Simulation summary

| crystal | symmetry | case | method | remark | result |
|---|---|---|---|---|---|
| Heusler Co2GaMn | - | substitutional titanium on the manganese site (Ti_Mn), 1 in 8 | PBEsol | - | a-axis lattice constant 5.649 Å; mean dopant-site bond length (CN = 8) 2.461 Å; ΔV_atom/V_atom 0.862 % |
| S4TaW | Cm | sheet, 2 layers | PBE+D3(BJ) | - | mean nearest-neighbour distance 2.424 Å; geometric thickness (center to center of the outermost atoms) 9.094 Å; mean spacing of neighbouring layers 5.942 Å |
| ZrWN2O2 | Pc | - | LAK | doubtful: it includes the strain energy of another functional's geometry | E_f -1.9 eV per atom |
| rhombohedral germanium(II) telluride(11-20) | - | 12.5 Å film | r2SCAN | - | ionization potential (IP) 4.7 eV |
| PtSnMoSe6 | R3 | sheet, 2 layers | LDA | doubtful: the cells may differ in a second way, such as a distortion that only some of them made, so their differences needn't come from the stated change | effective mass of electrons 0.81 m_0 |
| HfMoSi(001) | Pnma | 8.1 Å film | PBEsol | - | specific surface energy 2.7 J/m2 |
| TiMo2TaS8 | Pmm2 | - | r2SCAN+D3(BJ) | - | density of states within about 0.4 eV of the Fermi energy 0.447 states/eV per atom |
| Si4TaTi(110) | F222 | 8.3 Å film | PBEsol | - | mean nearest-neighbour distance 2.506 Å; distance between the top and bottom atomic planes of the slab 7.230 Å; smallest interatomic separation 2.471 Å |